Calculated properties

r2SCAN predicts that an O atom (bonded to 1 In and 2 Ga; to 2 In and 2 Ga without the defect; 3.31 Å from the defect) at an O vacancy holding two H (charge +2; as one H on metal and a hydroxyl; the missing O was bonded to 2 In, 1 Ga and 1 Zn; nearest metals Zn at 1.8 Å, Ga at 1.9 Å, In at 2.8 Å, In at 2.8 Å and In at 3.2 Å) in amorphous 3:2:1 indium-gallium-zinc oxide (remark: not checked against measurements; a learned potential made the glass; without the cell's charged background, about 0.2 eV higher per unit of positive charge; with the core hole its sign may differ) has an O 1s XPS binding energy shift (initial-state approximation) referenced to the mean of all O sites in the defect-free film of 0.76 eV and an initial-state chemical shift of the O 1s XPS binding energy from the same atom's defect-free value of 0.16 eV.
r2SCAN gives an O atom (bonded to 1 In and 2 Ga; 2.43 Å from the defect) at an O vacancy holding one H (charge +1; as H on metal; the missing O was bonded to 2 In and 2 Ga; nearest metals Ga at 1.9 Å, In at 2.1 Å, In at 2.3 Å, Ga at 2.5 Å and Ga at 3.7 Å) in amorphous In-Ga oxide (In:Ga = 1:2) (remark: not checked against measurements; a learned potential made the glass; the structure isn't a minimum in HSE06; without the cell's charged background, about 0.2 eV higher per unit of positive charge; with the core hole its sign may differ) an O 1s XPS binding energy shift (initial-state approximation) referenced to the mean of all O sites in the defect-free film of 0.44 eV and an initial-state chemical shift of the O 1s XPS binding energy from the same atom's defect-free value of 0.47 eV.
r2SCAN predicts that an O atom (bonded to 3 Ga; 3.00 Å from the defect) at interstitial H (charge -1; as H on metal; nearest metals In at 1.8 Å, In at 2.3 Å, In at 2.7 Å, In at 3.0 Å and Ga at 3.2 Å) in amorphous 3:1:1 indium-gallium-zinc oxide (remark: not checked against measurements; a learned potential made the glass; usually not the lowest form at this charge; without the cell's charged background, about 0.2 eV higher per unit of positive charge; with the core hole its sign may differ) has an O 1s XPS binding energy shift (initial-state approximation) referenced to the mean of all O sites in the defect-free film of 0.07 eV and an initial-state chemical shift of the O 1s XPS binding energy from the same atom's defect-free value of 0.04 eV.
r2SCAN predicts that an O atom (bonded to 2 In and 1 Zn; 3.16 Å from the defect) at interstitial H (charge -1; as H on metal; nearest metals Ga at 1.8 Å, In at 2.1 Å, Ga at 2.5 Å, Zn at 2.6 Å and Ga at 2.6 Å) in amorphous In-Ga-Zn oxide (In:Ga:Zn = 1:3:2) (remark: not checked against measurements; a learned potential made the glass; usually not the lowest form at this charge; without the cell's charged background, about 0.2 eV higher per unit of positive charge; with the core hole its sign may differ) has an O 1s XPS binding energy shift (initial-state approximation) referenced to the mean of all O sites in the defect-free film of -0.43 eV and an initial-state chemical shift of the O 1s XPS binding energy from the same atom's defect-free value of -0.20 eV.
r2SCAN gives an O atom (bonded to 3 In; 2.45 Å from the defect) at interstitial H (charge -1; as a hydroxyl; nearest metals In at 2.6 Å, In at 2.7 Å, In at 3.2 Å, In at 3.2 Å and In at 3.4 Å) in amorphous In-Zn mixed oxide with a molar In-to-Zn ratio of 1:1 (remark: not checked against measurements; a learned potential made the glass; it may ionize in a larger cell; metals trap two of the electrons, and in HSE06 such forms are almost never as stable as charge +1; without the cell's charged background, about 0.2 eV higher per unit of positive charge; with the core hole its sign may differ) an O 1s XPS binding energy shift (initial-state approximation) referenced to the mean of all O sites in the defect-free film of -0.59 eV and an initial-state chemical shift of the O 1s XPS binding energy from the same atom's defect-free value of -0.79 eV.
r2SCAN gives an O atom (bonded to 2 In and 2 Ga; 3.42 Å from the defect) at an O vacancy (charge +2; the missing O was bonded to 3 In and 1 Ga; nearest metals In at 2.2 Å, Ga at 2.2 Å, In at 2.3 Å, In at 2.5 Å and In at 3.3 Å) in amorphous In-Ga oxide (In:Ga = 3:1) (remark: not checked against measurements; a learned potential made the glass; the structure isn't a minimum in HSE06; without the cell's charged background, about 0.2 eV higher per unit of positive charge; with the core hole its sign may differ) an O 1s XPS binding energy shift (initial-state approximation) referenced to the mean of all O sites in the defect-free film of -0.09 eV and an initial-state chemical shift of the O 1s XPS binding energy from the same atom's defect-free value of 0.30 eV.
r2SCAN predicts that an O atom (bonded to 3 Ga; 3.63 Å from the defect) at interstitial H (charge +1; as a hydroxyl; nearest metals Ga at 2.3 Å, Ga at 2.4 Å, Ga at 2.7 Å, Ga at 2.9 Å and Ga at 3.1 Å) in amorphous Ga-Zn oxide (Ga:Zn = 5:1) (remark: not checked against measurements; a learned potential made the glass; without the cell's charged background, about 0.2 eV higher per unit of positive charge; with the core hole its sign may differ) has an O 1s XPS binding energy shift (initial-state approximation) referenced to the mean of all O sites in the defect-free film of -0.13 eV and an initial-state chemical shift of the O 1s XPS binding energy from the same atom's defect-free value of -0.25 eV.
r2SCAN predicts that an O atom (bonded to 3 Ga; 3.29 Å from the defect) at an O vacancy (charge +2; the missing O was bonded to 3 Ga; nearest metals Ga at 2.1 Å, Ga at 2.1 Å, Ga at 2.2 Å, Ga at 3.1 Å and Ga at 3.1 Å) in amorphous Ga2O3 (remark: not checked against measurements; a learned potential made the glass; without the cell's charged background, about 0.2 eV higher per unit of positive charge; with the core hole its sign may differ) has an O 1s XPS binding energy shift (initial-state approximation) referenced to the mean of all O sites in the defect-free film of 0.55 eV and an initial-state chemical shift of the O 1s XPS binding energy from the same atom's defect-free value of 0.85 eV.
r2SCAN predicts that an O atom (bonded to 3 In and 1 Ga; 3.93 Å from the defect) at interstitial H (charge -1; as a hydroxyl; nearest metals Zn at 2.6 Å, Zn at 2.7 Å, In at 2.7 Å, Ga at 3.0 Å and Zn at 3.2 Å) in amorphous 2:1:2 indium-gallium-zinc oxide (remark: not checked against measurements; a learned potential made the glass; it may ionize in a larger cell; metals trap two of the electrons, and in HSE06 such forms are almost never as stable as charge +1; includes a lasting rearrangement of the glass; without the cell's charged background, about 0.2 eV higher per unit of positive charge; with the core hole its sign may differ) has an O 1s XPS binding energy shift (initial-state approximation) referenced to the mean of all O sites in the defect-free film of -0.07 eV and an initial-state chemical shift of the O 1s XPS binding energy from the same atom's defect-free value of -0.12 eV.
r2SCAN predicts that an O atom (bonded to 3 In and 1 Zn; 3.02 Å from the defect) at an O vacancy (charge +2; the missing O was bonded to 3 In and 1 Zn; nearest metals In at 2.3 Å, In at 2.5 Å, In at 2.6 Å, In at 2.8 Å and Zn at 2.9 Å) in amorphous In-Zn mixed oxide with a molar In-to-Zn ratio of 2:1 (remark: not checked against measurements; a learned potential made the glass; includes a lasting rearrangement of the glass; without the cell's charged background, about 0.2 eV higher per unit of positive charge; with the core hole its sign may differ) has an O 1s XPS binding energy shift (initial-state approximation) referenced to the mean of all O sites in the defect-free film of 0.37 eV and an initial-state chemical shift of the O 1s XPS binding energy from the same atom's defect-free value of -0.29 eV.
r2SCAN predicts that an O atom (bonded to 1 In and 2 Ga; to 1 In, 2 Ga and 1 Zn without the defect; 2.68 Å from the defect) at an O vacancy (charge 0; the missing O was bonded to 2 In, 1 Ga and 1 Zn; nearest metals Zn at 1.7 Å, In at 2.1 Å, In at 2.1 Å, Ga at 2.5 Å and In at 3.3 Å) in amorphous 1:2:1 indium-gallium-zinc oxide (remark: not checked against measurements; a learned potential made the glass; with the core hole its sign may differ) has an O 1s XPS binding energy shift (initial-state approximation) referenced to the mean of all O sites in the defect-free film of 0.65 eV and an initial-state chemical shift of the O 1s XPS binding energy from the same atom's defect-free value of 0.04 eV.
r2SCAN predicts that an O atom (bonded to 2 Ga and 2 Zn; 2.99 Å from the defect) at an O vacancy (charge 0; the missing O was bonded to 3 Ga; nearest metals Ga at 1.4 Å, Ga at 1.7 Å, Ga at 2.4 Å, Zn at 3.4 Å and Zn at 3.7 Å) in amorphous Ga-Zn oxide (Ga:Zn = 1:2) (remark: not checked against measurements; a learned potential made the glass; includes a lasting rearrangement of the glass; with the core hole its sign may differ) has an O 1s XPS binding energy shift (initial-state approximation) referenced to the mean of all O sites in the defect-free film of 0.28 eV and an initial-state chemical shift of the O 1s XPS binding energy from the same atom's defect-free value of -0.07 eV.
r2SCAN gives an O atom (bonded to 2 In and 1 Zn; 3.51 Å from the defect) at an O vacancy (charge +2; the missing O was bonded to 2 Ga and 2 Zn; nearest metals Ga at 2.1 Å, Zn at 2.2 Å, Zn at 2.3 Å, Ga at 2.4 Å and In at 3.4 Å) in a-InGaZnO4 obtained at a quenching rate of 3 K ps⁻¹ (remark: not checked against measurements; a learned potential made the glass; without the cell's charged background, about 0.2 eV higher per unit of positive charge; with the core hole its sign may differ) an O 1s XPS binding energy shift (initial-state approximation) referenced to the mean of all O sites in the defect-free film of -0.15 eV and an initial-state chemical shift of the O 1s XPS binding energy from the same atom's defect-free value of -0.18 eV.
r2SCAN predicts that an O atom (bonded to 2 In and 1 Ga; 2.30 Å from the defect) at interstitial H (charge -1; as H on metal; nearest metals Ga at 1.7 Å, In at 1.9 Å, Ga at 3.0 Å, In at 3.2 Å and In at 3.4 Å) in amorphous In-Ga oxide (In:Ga = 2:1) (remark: not checked against measurements; a learned potential made the glass; the structure isn't a minimum in HSE06; usually not the lowest form at this charge; without the cell's charged background, about 0.2 eV higher per unit of positive charge; with the core hole its sign may differ) has an O 1s XPS binding energy shift (initial-state approximation) referenced to the mean of all O sites in the defect-free film of -0.64 eV and an initial-state chemical shift of the O 1s XPS binding energy from the same atom's defect-free value of -0.38 eV.
r2SCAN predicts that an O atom (bonded to 1 In and 3 Zn; to 1 In and 2 Zn without the defect; 2.52 Å from the defect) at an O vacancy (charge +2; the missing O was bonded to 1 In and 3 Zn; nearest metals Zn at 2.2 Å, Zn at 2.2 Å, Zn at 2.3 Å, In at 2.4 Å and Zn at 3.0 Å) in amorphous 1:3:6 indium-gallium-zinc oxide (remark: not checked against measurements; a learned potential made the glass; includes a lasting rearrangement of the glass; without the cell's charged background, about 0.2 eV higher per unit of positive charge; with the core hole its sign may differ) has an O 1s XPS binding energy shift (initial-state approximation) referenced to the mean of all O sites in the defect-free film of 0.18 eV and an initial-state chemical shift of the O 1s XPS binding energy from the same atom's defect-free value of 0.71 eV.
r2SCAN predicts that an O atom (bonded to 2 In and 1 Ga; 3.74 Å from the defect) at an O vacancy holding one H (charge -1; as H on metal; the missing O was bonded to 4 In; nearest metals In at 1.5 Å, In at 2.1 Å, In at 2.2 Å, In at 2.5 Å and Zn at 3.7 Å) in amorphous In-Ga-Zn oxide (In:Ga:Zn = 5:1:6) (remark: not checked against measurements; a learned potential made the glass; it may ionize in a larger cell; metals trap two of the electrons, and in HSE06 such forms are almost never as stable as charge +1; without the cell's charged background, about 0.2 eV higher per unit of positive charge; with the core hole its sign may differ) has an O 1s XPS binding energy shift (initial-state approximation) referenced to the mean of all O sites in the defect-free film of -0.11 eV and an initial-state chemical shift of the O 1s XPS binding energy from the same atom's defect-free value of -0.31 eV.
r2SCAN predicts that an O atom (bonded to 3 Ga; 2.65 Å from the defect) at interstitial H (charge -1; as a hydroxyl; nearest metals Ga at 2.5 Å, Ga at 2.5 Å, Ga at 2.6 Å, Ga at 2.6 Å and Ga at 3.0 Å) in amorphous In-Ga oxide (In:Ga = 1:5) (remark: not checked against measurements; a learned potential made the glass; metals trap two of the electrons, and in HSE06 such forms are almost never as stable as charge +1; without the cell's charged background, about 0.2 eV higher per unit of positive charge; with the core hole its sign may differ) has an O 1s XPS binding energy shift (initial-state approximation) referenced to the mean of all O sites in the defect-free film of 0.03 eV and an initial-state chemical shift of the O 1s XPS binding energy from the same atom's defect-free value of 0.23 eV.
r2SCAN predicts that an O atom (bonded to 3 Ga; 3.28 Å from the defect) at an O vacancy (charge 0; the missing O was bonded to 1 Ga and 2 Zn; nearest metals Zn at 1.4 Å, Ga at 1.7 Å, Zn at 1.9 Å, Ga at 3.1 Å and Ga at 3.4 Å) in amorphous Ga-Zn mixed oxide with a molar Ga-to-Zn ratio of 1:1 (remark: not checked against measurements; a learned potential made the glass; with the core hole its sign may differ) has an O 1s XPS binding energy shift (initial-state approximation) referenced to the mean of all O sites in the defect-free film of 0.22 eV and an initial-state chemical shift of the O 1s XPS binding energy from the same atom's defect-free value of -0.34 eV.
r2SCAN predicts that an O atom (bonded to 2 In and 1 Ga; 3.16 Å from the defect) at an O vacancy (charge 0; the missing O was bonded to 3 In and 1 Ga; nearest metals Ga at 1.5 Å, In at 2.2 Å, In at 2.2 Å, In at 2.8 Å and In at 3.6 Å) in amorphous 10:1:1 indium-gallium-zinc oxide (remark: not checked against measurements; a learned potential made the glass; the structure isn't a minimum in HSE06; includes a lasting rearrangement of the glass; with the core hole its sign may differ) has an O 1s XPS binding energy shift (initial-state approximation) referenced to the mean of all O sites in the defect-free film of -0.28 eV and an initial-state chemical shift of the O 1s XPS binding energy from the same atom's defect-free value of -0.10 eV.
r2SCAN predicts that an O atom (bonded to 2 In and 1 Ga; 3.90 Å from the defect) at an O vacancy (charge +2; the missing O was bonded to 1 In and 2 Ga; nearest metals Ga at 2.1 Å, In at 2.3 Å, Ga at 2.4 Å, Ga at 3.0 Å and In at 3.5 Å) in amorphous In-Ga mixed oxide with a molar In-to-Ga ratio of 1:1 (remark: not checked against measurements; a learned potential made the glass; without the cell's charged background, about 0.2 eV higher per unit of positive charge; with the core hole its sign may differ) has an O 1s XPS binding energy shift (initial-state approximation) referenced to the mean of all O sites in the defect-free film of 0.22 eV and an initial-state chemical shift of the O 1s XPS binding energy from the same atom's defect-free value of -0.04 eV.
r2SCAN predicts that an O atom (bonded to 3 In and 1 Zn; 3.09 Å from the defect) at interstitial H (charge -1; as H on metal; nearest metals Zn at 1.6 Å, Zn at 1.8 Å, Zn at 3.0 Å, Zn at 3.6 Å and Ga at 3.7 Å) in amorphous In-Ga-Zn oxide (In:Ga:Zn = 3:1:2) (remark: not checked against measurements; a learned potential made the glass; usually not the lowest form at this charge; includes a lasting rearrangement of the glass; without the cell's charged background, about 0.2 eV higher per unit of positive charge; with the core hole its sign may differ) has an O 1s XPS binding energy shift (initial-state approximation) referenced to the mean of all O sites in the defect-free film of -0.19 eV and an initial-state chemical shift of the O 1s XPS binding energy from the same atom's defect-free value of -0.33 eV.
r2SCAN gives an O atom (bonded to 2 In and 1 Ga; 3.00 Å from the defect) at an O vacancy (charge 0; the missing O was bonded to 2 In and 2 Zn; nearest metals Zn at 1.6 Å, In at 1.9 Å, In at 2.4 Å, Zn at 2.6 Å and Ga at 3.3 Å) in amorphous 1:1:2 indium-gallium-zinc oxide (remark: not checked against measurements; a learned potential made the glass; with the core hole its sign may differ) an O 1s XPS binding energy shift (initial-state approximation) referenced to the mean of all O sites in the defect-free film of -0.37 eV and an initial-state chemical shift of the O 1s XPS binding energy from the same atom's defect-free value of -0.16 eV.
r2SCAN gives an O atom (neighbours In at 2.11 Å (which has 6 O), In at 2.21 Å (5 O), In at 2.29 Å (5 O), In at 2.38 Å (4 O); 2.97 Å from the defect) at an O vacancy holding one H (charge -1; as H on metal; the missing O was bonded to 4 In; nearest metals In at 1.9 Å, In at 2.2 Å, In at 2.4 Å, In at 2.4 Å and In at 3.4 Å) in amorphous In2O3 (remark: not checked against measurements; a learned potential made the glass; it may ionize in a larger cell; metals trap two of the electrons, and in HSE06 such forms are almost never as stable as charge +1; includes a lasting rearrangement of the glass; without the cell's charged background, about 0.2 eV higher per unit of positive charge; with the core hole its sign may differ) an O 1s XPS binding energy shift (initial-state approximation) referenced to the mean of all O sites in the defect-free film of -0.08 eV and an initial-state chemical shift of the O 1s XPS binding energy from the same atom's defect-free value of -0.22 eV.
r2SCAN predicts that an O atom (bonded to 2 In and 2 Ga; 2.63 Å from the defect) at an O vacancy holding one H (charge -1; as H on metal; the missing O was bonded to 2 In and 2 Ga; nearest metals Ga at 1.8 Å, In at 2.4 Å, Ga at 2.5 Å, In at 3.1 Å and In at 3.3 Å) in amorphous 2:3:1 indium-gallium-zinc oxide (remark: not checked against measurements; a learned potential made the glass; it may ionize in a larger cell; metals trap two of the electrons, and in HSE06 such forms are almost never as stable as charge +1; without the cell's charged background, about 0.2 eV higher per unit of positive charge; with the core hole its sign may differ) has an O 1s XPS binding energy shift (initial-state approximation) referenced to the mean of all O sites in the defect-free film of 0.22 eV and an initial-state chemical shift of the O 1s XPS binding energy from the same atom's defect-free value of -0.09 eV.
r2SCAN predicts that an O atom (neighbours Zn at 1.93 Å (which has 4 O), Zn at 1.97 Å (4 O), Zn at 1.98 Å (4 O), In at 2.40 Å (5 O); 3.06 Å from the defect) at an O vacancy (charge 0; the missing O was bonded to 3 In and 1 Zn; nearest metals Zn at 1.7 Å, In at 2.0 Å, In at 2.2 Å, In at 2.8 Å and Zn at 3.0 Å) in amorphous 5:1:3 indium-gallium-zinc oxide (remark: not checked against measurements; a learned potential made the glass; it may ionize in a larger cell; with the core hole its sign may differ) has an O 1s XPS binding energy shift (initial-state approximation) referenced to the mean of all O sites in the defect-free film of -0.29 eV and an initial-state chemical shift of the O 1s XPS binding energy from the same atom's defect-free value of 0.27 eV.
r2SCAN predicts that an O atom (bonded to 4 In; 2.50 Å from the defect) at interstitial H (charge -1; as H on metal; nearest metals Zn at 1.7 Å, Zn at 2.0 Å, In at 2.0 Å, In at 2.8 Å and Zn at 3.3 Å) in amorphous In-Zn mixed oxide with a molar In-to-Zn ratio of 1:2 (remark: not checked against measurements; a learned potential made the glass; it may ionize in a larger cell; usually not the lowest form at this charge; without the cell's charged background, about 0.2 eV higher per unit of positive charge; with the core hole its sign may differ) has an O 1s XPS binding energy shift (initial-state approximation) referenced to the mean of all O sites in the defect-free film of -0.24 eV and an initial-state chemical shift of the O 1s XPS binding energy from the same atom's defect-free value of -0.19 eV.
r2SCAN predicts that an O atom (bonded to 3 Ga and 1 Zn; 3.81 Å from the defect) at an O vacancy holding two H (charge +2; as one H on metal and a hydroxyl; the missing O was bonded to 2 Ga and 2 Zn; nearest metals Ga at 1.7 Å, Ga at 2.3 Å, Zn at 2.4 Å, Zn at 2.5 Å and Ga at 3.5 Å) in amorphous Ga-Zn oxide (Ga:Zn = 2:1) (remark: not checked against measurements; a learned potential made the glass; without the cell's charged background, about 0.2 eV higher per unit of positive charge; with the core hole its sign may differ) has an O 1s XPS binding energy shift (initial-state approximation) referenced to the mean of all O sites in the defect-free film of 0.48 eV and an initial-state chemical shift of the O 1s XPS binding energy from the same atom's defect-free value of 0.21 eV.
r2SCAN gives an O atom (bonded to 2 In and 2 Zn; 3.87 Å from the defect) at an O vacancy (charge 0; the missing O was bonded to 1 In and 3 Zn; nearest metals Zn at 1.8 Å, Zn at 1.9 Å, In at 2.2 Å, Zn at 2.8 Å and Zn at 3.4 Å) in amorphous In-Zn oxide (In:Zn = 1:3) (remark: not checked against measurements; a learned potential made the glass; with the core hole its sign may differ) an O 1s XPS binding energy shift (initial-state approximation) referenced to the mean of all O sites in the defect-free film of -0.61 eV and an initial-state chemical shift of the O 1s XPS binding energy from the same atom's defect-free value of 0.01 eV.
r2SCAN gives an O atom (bonded to 3 In and 1 Zn; 3.66 Å from the defect) at an O vacancy holding one H (charge -1; as H on metal; the missing O was bonded to 2 In, 1 Ga and 1 Zn; nearest metals In at 1.8 Å, In at 2.2 Å, Ga at 2.4 Å, Zn at 2.8 Å and Zn at 3.4 Å) in amorphous 2:1:3 indium-gallium-zinc oxide (remark: not checked against measurements; a learned potential made the glass; it may ionize in a larger cell; metals trap two of the electrons, and in HSE06 such forms are almost never as stable as charge +1; includes a lasting rearrangement of the glass; without the cell's charged background, about 0.2 eV higher per unit of positive charge; with the core hole its sign may differ) an O 1s XPS binding energy shift (initial-state approximation) referenced to the mean of all O sites in the defect-free film of -0.26 eV and an initial-state chemical shift of the O 1s XPS binding energy from the same atom's defect-free value of 0.33 eV.
r2SCAN predicts that an O atom (bonded to 3 In and 1 Zn; 3.66 Å from the defect) at an O vacancy holding one H (charge -1; as H on metal; the missing O was bonded to 2 In and 1 Ga; nearest metals In at 1.8 Å, In at 1.8 Å, Ga at 2.1 Å, In at 3.1 Å and Ga at 3.2 Å) in amorphous 4:2:3 indium-gallium-zinc oxide (remark: not checked against measurements; a learned potential made the glass; it may ionize in a larger cell; metals trap two of the electrons, and in HSE06 such forms are almost never as stable as charge +1; without the cell's charged background, about 0.2 eV higher per unit of positive charge; with the core hole its sign may differ) has an O 1s XPS binding energy shift (initial-state approximation) referenced to the mean of all O sites in the defect-free film of -0.24 eV and an initial-state chemical shift of the O 1s XPS binding energy from the same atom's defect-free value of -0.06 eV.
r2SCAN predicts that an O atom (bonded to 4 In; 2.82 Å from the defect) at interstitial H (charge -1; as H on metal; nearest metals In at 1.8 Å, In at 2.1 Å, In at 2.8 Å, In at 3.1 Å and In at 3.2 Å) in amorphous In-Zn oxide (In:Zn = 5:1) (remark: not checked against measurements; a learned potential made the glass; usually not the lowest form at this charge; without the cell's charged background, about 0.2 eV higher per unit of positive charge; with the core hole its sign may differ) has an O 1s XPS binding energy shift (initial-state approximation) referenced to the mean of all O sites in the defect-free film of 0.32 eV and an initial-state chemical shift of the O 1s XPS binding energy from the same atom's defect-free value of -0.14 eV.
r2SCAN predicts that an O atom (bonded to 2 In and 1 Ga; 2.95 Å from the defect) at interstitial H (charge -1; as H on metal; nearest metals Zn at 1.8 Å, In at 1.8 Å, Zn at 3.2 Å, Ga at 3.4 Å and Ga at 3.7 Å) in amorphous 4:1:1 indium-gallium-zinc oxide (remark: not checked against measurements; a learned potential made the glass; usually not the lowest form at this charge; includes a lasting rearrangement of the glass; without the cell's charged background, about 0.2 eV higher per unit of positive charge; with the core hole its sign may differ) has an O 1s XPS binding energy shift (initial-state approximation) referenced to the mean of all O sites in the defect-free film of 0.14 eV and an initial-state chemical shift of the O 1s XPS binding energy from the same atom's defect-free value of 0.06 eV.